Simulation summary

compound  case  functional  remark  ionisation energy [eV]
gallium monoselenide (GaSe)  two-dimensional structure  PBEsol  -  5.86
SnMgO2  two-dimensional structure  r²SCAN+rVV10  -  5.37
Ga2SeS  sheet  r²SCAN+D3(BJ)  doubtful  6.41
W2Se3S  sheet, +1% biaxial strain in its plane  HSE06  doubtful  5.80